Simulation summary

model 4 of the polar SiO2/4H-SiC interfaces, O atom (bonded to 2 Si at 1.63 to 1.65 Å with an angle of 131°; 3.0 Å from the defect's centre; 0.9 Å into the amorphous SiO2 from the interface at the Si face (0001) of 4H-SiC) at a regular C-C bond with added H (charge -1; 0.5 Å into the 4H-SiC from the interface at the Si face (0001) of 4H-SiC) in a stack by HSE06 ΔSCF (remark: atoms' shifts narrowly missed their lab check; one small model of the interface; the named bond stays whole, and another breaks) => ΔEB(O 1s) referenced to the average line position inside the a-SiO2 layer without the defect -1.30 eV
an isolated pair of neutral Na and Ta atoms, lowest electronic state found, classical scattering by the repulsive part of the potential, by centre-of-mass energy by scalar-relativistic Hartree-Fock (remark: not checked against measurements) => transport cross-section σtr at E = 100 eV 3.67 Å², transport cross-section σtr at E = 300 eV 2.10 Å², transport cross-section σtr at E = 1000 eV 1.08 Å², transport cross-section σtr at E = 3000 eV 0.541 Å²
F-doped Rh(111) (one substitutional dopant, site 2.2 Å below the surface) by BEEF-vdW on rescaled rev-vdW-DF2 geometries (remark: the same calculation in rev-vdW-DF2 missed its lab check on pure metals) => substitution energy ΔE_sub (F source: HF gas minus 0.5 H2, Rh sink: solid Rh) 3.44 eV, segregation energy E_seg with respect to the same type of site at a depth of 4.3 Å (negative if this site is favoured) -0.23 eV
Nb [Im-3m], (001) top surface, current in that plane and perpendicular to [100], single crystal with fully diffuse surfaces by r2SCAN + a Boltzmann size-effect model (remark: the phonons aren't converged) => film resistivity ρ at t = 5 nm, T = 295 K 24.2 micro-ohm cm, film resistivity ρ at t = 10 nm, T = 295 K 21.8 micro-ohm cm, film resistivity ρ at t = 20 nm, T = 295 K 20.6 micro-ohm cm
O-deficient orthorhombic Pca2_1 HfO2 with uncompensated vacancies on 3.12% of the O sites, (111) film at -2% biaxial strain, Hf32O62 cell, lowest unconstrained path found for polarization reversal in 32 formula units by r²SCAN (remark: not checked against measurements; a path that begins at a vacancy wasn't tried) => polarization switching barrier 29.2 meV per formula unit
Si(100)-(2×1), with one H on each dimer atom, 3-hexyne adsorbed, 1.18 nm² cell by HSE06-D3(BJ)//r2SCAN+rVV10 (remark: not checked against measurements) => non-dissociative adsorption energy (negative if bound) -0.47 eV
gaseous MoSCl, name: chlorosulfidomolybdenum by binary-encounter-Bethe (BEB) theory on Hartree-Fock orbitals with an ωB97M-V threshold (remark: not checked against measurements; Hartree-Fock's electronic state may differ from DFT's) => σ_ion (total, electron impact, 70 eV) 11.3 Å², σ_ion (total, electron impact, 100 eV) 10.8 Å², σ_ion (total, electron impact, 200 eV) 8.34 Å², σ_ion (total, electron impact, 500 eV) 4.81 Å², σ_ion (total, electron impact, 1000 eV) 2.90 Å²
GaAs:Be (F-43m, N_Be = 8.1×10²⁰ cm⁻³, 3.7% of Ga sites), neutral dopants in a periodic supercell, undoped r2SCAN lattice parameters, without SOC by LAK on r2SCAN geometries (remark: not checked against measurements) => EV − EF 0.243 eV, distance of the Fermi level below the bottom of the conduction band 1.666 eV
loss of one H atom from adsorbed SiH3N(CH3)2 to the surface, forming SiH2N(CH3)2* and H*, on Si-terminated NiSi2(111) by r2SCAN+rVV10//rev-vdW-DF2 (remark: the same calculation in rev-vdW-DF2 missed its lab check) => ETS − EIS, with the adsorbed reactant as initial state 0.29 eV, ETS − E(gas-phase reactant) -0.77 eV
gaseous GaH(OtBu)⁺, singlet, cation of: (tert-butoxo)hydridogallium by ωB97X-D3(BJ) => Ga–H distance (center to ligand) 1.513 Å, d(Ga–O) 1.706 Å, H–Ga–O interatomic angle 171 degrees
monoclinic HfO2 [P21/c], Mg on Hf's site next to a vacancy of O, charge +1, spin 1/2, on the O site with 3 Hf at a mean 2.08 Å, about C1 symmetry, nucleus: O with 2 Hf at 2.00 to 2.10 Å and 1 Mg at 2.11 Å, 2.57 Å from the atom with the most spin by DD-PBE0 on HSE06 geometries (remark: this charge is never the stable one) => isotropic hyperfine interaction with the oxygen-17 nucleus -17.5 MHz, anisotropic ¹⁷O hyperfine coupling constant b (A∥ = a + 2b) -14.0 MHz, ¹⁷O quadrupole coupling constant 1.83 MHz, Voronoi spin population of the atom 0.081 electrons
an isolated pair of neutral Li and Pd atoms, lowest electronic state found, relative to the separate atoms by scalar-relativistic CCSD(T) (remark: not checked against measurements) => interaction potential at an internuclear distance of 0.1 Å 9309.4 eV, interaction potential at an internuclear distance of 0.125 Å 6409.7 eV, interaction potential at an internuclear distance of 0.15 Å 4643.1 eV, interaction potential at an internuclear distance of 0.2 Å 2733.0 eV, interaction potential at an internuclear distance of 0.25 Å 1772.3 eV, interaction potential at an internuclear distance of 0.3 Å 1193.3 eV
a-InGaZnO4 obtained at a quenching rate of 270 K ps⁻¹, Ga atom (bonded to 4 O at 1.78 to 1.90 Å), undefected host, quenched structure no. 8 by LAK on r2SCAN geometries (remark: such values missed their lab check; a learned potential made the glass) => C_Q (e²qQ/h) of ⁷¹Ga 24.8 MHz
the aqueous cleavage of the Si-O bond of Si(CH3)-O at a corner of the cage Si4O6, whose other corners bear H (a cluster model of a low-k organosilicate) by acid hydrolysis with H3O⁺, 3 further explicit waters, etchant at 1 mol/L, direct path with no adduct by LC-ωPBE-D3(BJ)/SMD//B3LYP-D4 (remark: this method missed its lab check; the change with temperature is unreliable; probably too high, as the hydronium must stay beside the bond) => log10 k (Eyring, per bond, k in s⁻¹, 80 °C, 1 M etchant) 0.1, log10 k (Eyring, per bond, k in s⁻¹, 160 °C, 1 M etchant) 0.8
SiHBr2/t-MoSi2(112) (Si-terminated) by RPBE//rev-vdW-DF2 (remark: the same calculation in rev-vdW-DF2 missed its lab check) => formation energy relative to HBr(g), SiH4(g) and H2(g) -1.90 eV
amorphous Ga2O3, O atom (bonded to 3 Ga; to 4 Ga without the defect; 3.76 Å from the defect) at an O vacancy (charge 0; the missing O was bonded to 3 Ga; nearest metals Ga at 1.7 Å, Ga at 1.9 Å, Ga at 3.1 Å, Ga at 3.2 Å and Ga at 3.7 Å) by r²SCAN (remark: not checked against measurements; a learned potential made the glass; includes a lasting rearrangement of the glass; with the core hole its sign may differ) => O 1s binding energy shift without final-state effects, relative to the O average in the defect-free film 0.54 eV, initial-state O 1s core-level binding energy shift relative to the same atom in the defect-free structure -0.12 eV
gas-phase dissociative electron attachment e⁻ + Rh(acac)(C2H4) → Rh(C2H4) + acac⁻, acac: acetylacetonato by PBE0-D3(BJ)//ωB97X-D3(BJ) (remark: not checked against measurements) => thermodynamic threshold energy at 0 K 0.68 eV
Ta(NH)Br3* isomerization to Ta(HBr)NBr2* on ε-TaN(10-11) (N termination) by rev-vdW-DF2 (remark: this method puts whole depositions too far uphill) => energy of reaction with all species adsorbed separately 1.69 eV
gaseous BF(NH3), name: amminefluoroboron by PBE0-D3(BJ)//ωB97X-D3(BJ) (remark: not checked against measurements) => IP_vert 9.27 eV, IE_ad 6.81 eV
the first intermediate in the aqueous cleavage of the B-O bond of B(OH)F-OSi(OH)3 (a cluster model of borosilicate glass) by HF with H3O⁺, 3 further explicit waters, etchant at 1 mol/L, its parts already together, associative path; at this point: adduct by ωB97M-V/SMD//B3LYP-D4 => WBI of the B–O bond to the leaving group 0.79, IAO charge on the central B atom 1.02 e, net atomic charge of the leaving O from IAO population analysis -0.90 e
c-boron arsenide, La at the B position by DD-RSH-CAM => q_max (stable charge states) 1 e, lowest value of q among the stable charge states 0.00 e
AlMe3 adsorbed on amorphous SiO2 with 4.1 OH per nm², molecularly adsorbed at 0.69 per nm² by RPA+rSE@PBEsol//r2SCAN+rVV10 (remark: not checked against measurements; one small patch, and a learned potential made the glass; counts from the monomer, though the vapour can be largely dimers; the surface is metastable, as it has a lower form; at best metastable, as a reacted form is lower in r2SCAN+rVV10) => adsorption energy, negative when adsorption is favourable -1.05 eV
cleavage of the CHF2CHCF3–F bond in gas-phase CF3CHFCHF2, parent molecule: 1,1,1,2,3,3-hexafluoropropane by CCSD(T)//ωB97X-D3(BJ) (remark: not checked against measurements) => BDE at 0 K 4.69 eV
an isolated pair of neutral Mo and La atoms, lowest electronic state found, relative to the separate atoms by scalar-relativistic ωB97M-V (remark: not checked against measurements) => interaction potential at an internuclear distance of 1.4 Å 39.38 eV, interaction potential at an internuclear distance of 1.5 Å 23.00 eV, interaction potential at an internuclear distance of 1.6 Å 12.54 eV, interaction potential at an internuclear distance of 1.8 Å 1.988 eV, interaction potential at an internuclear distance of 2 Å -1.612 eV, interaction potential at an internuclear distance of 2.2 Å -2.363 eV
polar orthorhombic (space group No. 29) Hf0.5Zr0.5O2 co-substituted with Al (6.25% of cation sites) and Ga (6.25% of cation sites) plus compensating O-site vacancies (3.12% of O sites), zero pressure, one Hf14Zr14Al2Ga2O62 SQS by r2SCAN+rVV10 (remark: the polar phase is strongly distorted) => crystal density 7.755 g/cm^3, effective polar phonon wavenumber 291 cm⁻¹
hydroxylated m-ZrO2(-111) with 4.5 bridging OH/nm², reaction [C6H6N]* + Ru(tmm)(CO)3 → [C6H6N]Ru(tmm)(CO)2* + CO (Ru(tmm)(CO)3 = tricarbonyl(trimethylenemethane)ruthenium) at a full inhibitor layer of aniline (bound by aniline + OH* → C6H6N* + H2O; 2.3 per nm²), 1.33 nm² of surface per supercell by rev-vdW-DF2//r2SCAN+rVV10 (remark: not checked against measurements; an unconfirmed saddle) => transition-state energy referenced to the reactants at infinite separation 1.31 eV, ETS − EIS, with the adsorbed state as initial state (IS) 2.02 eV
non-crystalline silicon oxycarbide containing 9 atom % C but no H (simulation cell Si42C10O64), reaction Si-C + H2O → Si-OH + H-C of one molecule with one Si-C bond, single site chosen for low TS energy, bond length: 1.94 Å, attacked Si coordination: 3 O + 1 C, leaving C coordination: 4 Si, angles to the bond at that C: 106°, 110°, 114° by rev-vdW-DF2 on r2SCAN+rVV10 geometries (remark: not checked against measurements; the glass is a bond-switching model) => energy of the pre-reaction complex relative to the gas-phase molecule and the bare glass -0.51 eV
gas-phase dissociative ionization e⁻ + CoMe(CO)4 → Co(CO)4 + CH3⁺ + 2 e⁻ by PBE0-D3(BJ)//ωB97X-D3(BJ) (remark: not checked against measurements; the double hybrid and the other functionals disagree) => thermodynamic threshold energy at 0 K 11.55 eV
clean TiN(100), O atom (bonded to C, and to Ti of the surface; O-C 1.18 Å, O-surface Ti 2.25 Å; one of 2 alike) of intact adsorbed tricarbonyl(1,3-cyclohexadiene)ruthenium, at a coverage of 0.86/nm² by r2SCAN ΔSCF on r2SCAN+rVV10 geometries (remark: its lab check passed, but had no case like this) => O 1s XPS peak position on a Fermi-referenced binding-energy scale calibrated with one measured line 533.37 eV
ruthenium aluminide [Pm-3m], pure shear stress on the (110) plane in the [1-10] direction by GGA-PBEsol (remark: not checked against measurements) => shear strain (engineering) at peak stress 22.3 %
WSi2 [I4/mmm], randomly placed Si vacancies, 12.2 per 100 lattice sites, or 18% of the Si sites by GGA-PBEsol (remark: a cell changed shape, which a film might not allow) => typical spacing from one tungsten atom to the closest other tungsten atom 3.05 Å, typical nearest-neighbor distance from W to Si 2.53 Å, typical spacing from one silicon atom to the closest other silicon atom 2.54 Å
hydroxylated (0001) surface of α-Al2O3 with a bridging OH density of 15.3 nm⁻², C atom (in C3H8AlO2; bonded to H, O and 2 C) of the adsorbed product of the step O-AlMe(OiPr)* + H2O → O-Al(OH)(OiPr)* + CH4 (earlier: AlMe2(OiPr) monomer binds at O-H and loses Me as CH4), at a coverage of 0.73/nm² by r2SCAN on r2SCAN+rVV10 geometries (remark: the product may have lower forms) => net Bader charge of the carbon atom in the ground state 0.65 e, Bader charge on C in the core-hole state, including the charge of the hole -0.50 e, increase in the adsorbate's Bader electron population with the core hole (an overestimate of the charge transfer) 0.09